RPBE gives intragranular diffusion of P in bulk Ir (remark: the same calculation in r2SCAN missed its lab check) an overall diffusion activation energy (migration plus any defect formation) of 2.06 eV.